Formula & Symmetry & Case & Method & Quadrupolar coupling constant C$_{Q}$ for nitrogen-14 [MHz] & Voronoi spin population of the atom [electrons] \\
\hline
BN & F-43m & Cu on B's site, charge 0, spin 1, about C2v symmetry, nucleus: N with 4 B at 1.54 to 1.57 Å, 3.93 Å from the atom with the most spin, mean of 4 alike & r²SCAN on HSE06 geometries & -0.25 & 0.017 \\
gallium nitride & - & germanium–vacancy complex (Ge$_{\mathrm{Ga}}$–V$_{\mathrm{N}}$), charge +1, spin 1/2, about C3v symmetry, nucleus: N with 4 Ga at 1.94 to 1.96 Å, 4.56 Å from the atom with the most spin, mean of 6 alike & r²SCAN on HSE06 geometries & -0.06 & 0.004 \\